Computed values

Task: estimate the HSE06+D3 result for a two-dimensional crystal of rhombohedral SbSeCl (#166) (thickness of 5 layers).
Answer: average nearest-neighbor distance ⟨d_NN⟩ 2.790 angstrom, vertical distance between the top and bottom atoms 28.41 angstrom and average layer spacing d_avg 6.301 angstrom

Task: estimate the r²SCAN result for the (100) surface of BaPd2Sn2 (P4/nmm) (9.5 Å film).
Answer: average nearest-neighbor distance ⟨d_NN⟩ 2.790 angstrom, film thickness measured between the outermost atomic centers 7.606 angstrom and shortest interatomic distance 2.633 angstrom